## 4H-SiC(000-1) with all other surface sites terminated by H, reaction H(g) + CH3* → CH4(g) (abstraction by a radical) at a surface C atom, with H bound to one C next to the site, in a cell of 0.98 nm²
r²SCAN+rVV10 results
remark: not checked against measurements
adsorption energy before reaction (negative if bound): -0.03 eV
reaction energy (from the separated reactants to the separated products): -1.07 eV
reaction energy (from the separated reactants to the adsorbed products, before desorption): -1.21 eV
desorption energy of the gaseous product: 0.14 eV